Simulation summary

DFT (r2SCAN) predicts that the recoil ejection of SiF from the surface of H-terminated Si(111) (initially one H per surface Si) with 2.6 H atoms per nm² replaced by F (center-of-mass impulse on SiF along the outward normal, with its Si atom 1.62 Å below the highest atom and 3 Si-Si bonds to the substrate, cell area 1.15 nm², T = 0 K) (remark: Bader's method divides the host's own bonds unreliably) has a Bader charge of the kicked Si (before the kick) of 0.68 e and a mean Bader charge of the Si bonded to it (before the kick) of -0.04 e.